Computed values

HSE gives Sc2NO (C2/m, #12) a N(E) within ~0.4 eV of E_F of 0.226 states/eV per atom.